According to two-component LDA, FeAsO4 (P-1) has a bulk positron lifetime of 232 ps. At the two-component LDA level, AuCu3-type ScGa$_3$ shows a bulk positron lifetime of 152 ps. According to two-component LDA, GdRu$_3$Si$_2$ (P6/mmm) has a bulk positron lifetime of 137 ps. At the two-component LDA level, NbCd$_3$ (Pm-3m) shows a bulk positron lifetime of 145 ps.